DFT-HSE06 predicts that a slab model of the (001) surface of Co2Ag2Cu (thickness t ≈ 11 Å (ordered-cell indices), Ni substitution at the outermost Ag sites) has a magnetic moment of 1.00 μB per atom.
DFT-r2SCAN predicts that Co2PdNi2 (space group I4/mmm, tetragonal) has a density of states within about 0.2 eV of the Fermi level of 0.779 states/eV per atom, a spin polarisation near the Fermi level of -62.17 % and a largest spin moment on one atom of 2.055 μB.
DFT-HSE06 gives the (10-10) surface of Mn3Ga (space group P63/mmc) (13.2 Å film) (remark: not the ground state; doubtful: it includes the strain energy of another functional's geometry) a surface energy of 0.62 J/m².
DFT-r2SCAN predicts that a neutral B-site vacancy (3-fold site) in KBOC (K3B6O10Cl) (space group R3m, rhombohedral) (cell size N_atoms = 60) has a calculated widest gap near the Fermi level of 3.244 eV and a calculated gap between filled and empty levels of 1.094 eV.
DFT-r2SCAN predicts that a Ge atom occupying a Sb lattice site in Cs3SbTe3 (space group R3m, rhombohedral) (substitution level 1/4) has a substitution energy of 0.70 eV.
DFT-HSE06 predicts that a Ru atom occupying an Ir lattice site (4-fold site) in Y2Ir3PdGa4 (space group C222, orthorhombic) (substitution level 1/9) has a substitution energy of 0.64 eV.
DFT-r2SCAN predicts that a neutral As-site vacancy (site 5 of 5) in In5AlAs5Sb (space group P3m1, trigonal) (36 atoms per supercell, pure elements as reference) (remark: doubtful) has a formation energy of 3.05 eV.
DFT-r2SCAN gives a neutral In-site vacancy in In2Ga2PSb3 (space group R-3m, rhombohedral) (cell size N_atoms = 32) a mean outward shift of the defect site's first shell of neighbours of 0.122 Å and a largest shift of a host atom of 0.127 Å.